r2SCAN gives an O atom (bonded to 2 In, 1 Ga and 1 Zn; 2.88 Å from the defect) at interstitial H (charge -1; as H on metal; nearest metals Ga at 1.5 Å, Zn at 2.3 Å, Ga at 2.5 Å, Ga at 2.9 Å and Zn at 3.0 Å) in a-InGaZnO$_4$ (remark: not checked against measurements; a learned potential made the glass; the structure isn't a minimum in HSE06; usually not the lowest form at this charge; without the cell's charged background, about 0.2 eV higher per unit of positive charge; with the core hole its sign may differ) an initial-state O 1s binding-energy shift (relative to its element's mean in the defect-free film) of -0.03 eV and an initial-state O 1s binding-energy shift (relative to the same atom without the defect) of 0.29 eV.
r2SCAN+rVV10 predicts that dicarbonyl(methylcyclopentadienyl)(nitrosyl)molybdenum adsorbed on bare Mo(110) (1.12 nm² cell) (remark: the adsorbed molecule has a nearly broken bond) has a change in the cell's dipole moment on adsorption (positive if its positive end points outward) of 0.53 e Å, a change in work function on adsorption of -0.90 eV, a zero-point correction to the adsorption energy of -0.07 eV and a harmonic entropy of adsorption (250 °C, 1 bar) of -259 J/(mol K).
optB88-vdW//r2SCAN+rVV10 gives the reaction pyrrole → C4H4N* + H* (by C-H scission) on clean tungsten (110) surface (surface cell area 1.13 nm²) (remark: not checked against measurements) a reaction energy (from the separated reactants to the adsorbed products) of -2.41 eV.
HSE06 (relaxed in HSE06) gives O interstitial in 4:1:1 (In:Ga:Zn) amorphous In-Ga-Zn oxide (at a site where it rests at charge 0 as a peroxide ion, with O bonded to In at 2.16 Å, In at 2.18 Å, and O bonded to Zn at 2.07 Å, In at 2.32 Å, In at 2.40 Å, Fermi level at the conduction band minimum, against ½O2) (remark: a learned potential made the glass; not checked against measurements, and a related check on crystals missed; one site in one model) a formation energy (charge 0) of 0.72 eV, a formation energy (charge -1) of 0.20 eV and a formation energy (charge -2) of -1.18 eV.
rev-vdW-DF2 predicts that the band of the antisymmetric Mo-O stretch of O bonded to Mo (mixed with the bend of OH bonded to Ge; one mode per cell) at the reacting site after the step O-H* + MoO2Cl2 → O-MoO2Cl* + HCl on Ge(100)-(2×1), with one OH and one H on each dimer, and every OH on the same side of the row (1.3 nm² cell) (remark: the product may have lower forms) has a harmonic wavenumber of 923 cm-1.
r2SCAN+rVV10 gives polar orthorhombic ZrO$_2$ (space group Pca2_1) with 3.12% of the cations replaced by Al and 1.56% of the anions replaced by F (zero stress, one Zr$_{31}$AlO$_{63}$F SQS supercell, coherent switching, oxygen moving across the cation planes, Pbcm pathway) a mean travel of the anions relative to the cations of 0.731 Å and an effective charge of an anion over its travel of -1.99 e.
ωB97M-V/SMD//B3LYP-D4 with 12 explicit outer waters gives [SnCl$_2$(OH)$_4$]²⁻ + H⁺ + Cl⁻ ⇌ [SnCl$_3$(OH)$_3$]²⁻ + H$_2$O in water (remark: not checked against measurements, and ωB97M-V/SMD's mean absolute error on binding constants is 1.8 log units) a log10 of the equilibrium constant at 25 °C of 3.8 and a standard Gibbs energy of reaction at 25 °C of -21.7 kJ/mol.
optB88-vdW//rev-vdW-DF2 gives the reaction CH3CH* → CH2CH* + H* on Ir(111) (remark: the same calculation in rev-vdW-DF2 missed its lab check) an activation barrier from the adsorbed reactant of 0.43 eV.
r2SCAN gives a Ga atom (bonded to 4 O; 3.38 Å from the defect) at an O vacancy holding one H (charge +1; as H on metal; the missing O was bonded to 3 Ga; nearest metals Ga at 1.7 Å, Ga at 1.9 Å, Ga at 2.5 Å, Ga at 3.1 Å and Ga at 3.5 Å) in a-Ga$_2$O$_3$ (remark: such values missed their lab check; a learned potential made the glass; the sign means little, as η is near 1) a quadrupole coupling C_Q of ⁷¹Ga of -11.8 MHz and a field-gradient asymmetry η of 0.91.
r2SCAN predicts that an O vacancy (charge +1; the missing O was bonded to 3 Ga; nearest metals Ga at 2.0 Å, Ga at 2.4 Å, Ga at 2.5 Å, Ga at 3.1 Å and Zn at 3.5 Å) in gallium zinc oxide (amorphous, 5 Ga per 1 Zn) (remark: not checked against measurements; a learned potential made the glass; this form is never the stable one in HSE06) has a standard deviation of the whole ESR pattern from In, Ga and H hyperfine splittings of 153.7 mT, a standard deviation of the whole ESR pattern from In, Ga and H hyperfine splittings (without the nucleus that adds most) of 6.2 mT and a participation ratio of the spin (as a share of a cell of about 170 atoms) of 0.020.
transition-state theory on r2SCAN+rVV10 gives tetrakis(ethylmethylamido)hafnium adsorbed on Cu$_2$O(100) model of the Cu native oxide, with 5.6 bridging OH sites per nm² (1.43 nm² supercell, gas pressure 10 Pa) (remark: not checked against measurements) a log10 of the equilibrium fractional coverage by the intact molecule, ignoring reactions (250 °C) of -3.9.
optB88-vdW//rev-vdW-DF2 predicts that NBN adsorbed on the Rh(111) surface (remark: the same calculation in rev-vdW-DF2 missed its lab check) has a formation energy (against NH3(g), BH3(g) and H2(g)) of 0.02 eV.